Calculated properties

With PBE0-D3(BJ)//ωB97X-D3(BJ), we obtain for the gas-phase dissociative ionization e⁻ + Ta(NMe2)5 → Ta(NMe2)4 + NMe2⁺ + 2 e⁻ (remark: not checked against measurements; a ground state's spin is unsure; the ion is taken intact, though it has a lower isomer) an E_th (thermochemical, 0 K) of 11.40 eV.
With B2GP-PLYP-D3(BJ)//ωB97X-D3(BJ), we obtain for the gas-phase dissociative ionization e⁻ + Mo(NMe2)4 → Mo(NMe2)3⁺ + NMe2 + 2 e⁻ (remark: not checked against measurements; a ground state's spin is unsure) an E_th (thermochemical, 0 K) of 8.64 eV.
Calculations on the gas-phase dissociative electron attachment e⁻ + PMe2(SMe) → PMe(SMe) + CH3⁻ with ωB97M-V//ωB97X-D3(BJ) (remark: not checked against measurements) yield an E_th (thermochemical, 0 K) of 2.88 eV.
With PBE0-D3(BJ)//ωB97X-D3(BJ), we obtain for the gas-phase ion-pair formation e⁻ + HfCl3(OMe) → HfCl3⁻ + OCH3⁺ (rearranged) + e⁻ (remark: not checked against measurements) an E_th (thermochemical, 0 K) of 11.35 eV.
Calculations on the gas-phase dissociative electron attachment e⁻ + SiO2 → SiO + O⁻ with ωB97M-V//ωB97X-D3(BJ) (remark: not checked against measurements) yield an E_th (thermochemical, 0 K) of 2.77 eV.
Calculations on gas-phase GeH3⁺ production via e⁻ + GeH3(NH2) → GeH3⁺ + NH2 + 2e⁻ with ωB97M-V//ωB97X-D3(BJ) (remark: not checked against measurements) yield an E_th (thermochemical, 0 K) of 11.42 eV.
With CCSD(T)//ωB97X-D3(BJ), we obtain for the gas-phase dissociative electron attachment e⁻ + dmamp → (CH3)2NCH2C(CH3)2⁻ + O (parent molecule: 1-dimethylamino-2-methyl-2-propoxyl radical) (remark: not checked against measurements) an E_th (thermochemical, 0 K) of 3.66 eV.
Calculations on dissociative ionization of gaseous CrO2I2 into CrOI2 + O⁺ + 2 e⁻ by electron impact with B2GP-PLYP-D3(BJ)//ωB97X-D3(BJ) (remark: not checked against measurements; the double hybrid and the other functionals disagree; spin-contaminated) yield an E_th (thermochemical, 0 K) of 19.83 eV.
With r2SCAN-D4//ωB97X-D3(BJ), we obtain for dissociative ionization of gas-phase CuCl(NH3) by electron impact to give Cu(NH3)⁺ + Cl + 2e⁻ (remark: not checked against measurements) an E_th (thermochemical, 0 K) of 11.09 eV.
Calculations on the dissociative (e,2e) reaction of gas-phase FeO yielding Fe⁺ and atomic O with PBE0-D3(BJ)//ωB97X-D3(BJ) (remark: not checked against measurements; the double hybrid and the other functionals disagree; a ground state's spin is unsure) yield an E_th (thermochemical, 0 K) of 11.79 eV.
Calculations on the electron-induced ion-pair dissociation of gaseous AlH2(PH3) into PH3⁺ and AlH2⁻ with B2GP-PLYP-D3(BJ)//ωB97X-D3(BJ) (remark: not checked against measurements) yield an E_th (thermochemical, 0 K) of 9.33 eV.
With ωB97M-V//ωB97X-D3(BJ), we obtain for the gas-phase dissociative ionization e⁻ + SiMe2(iPr) → SiMe(iPr)⁺ + CH3 + 2 e⁻ (remark: not checked against measurements) an E_th (thermochemical, 0 K) of 10.11 eV.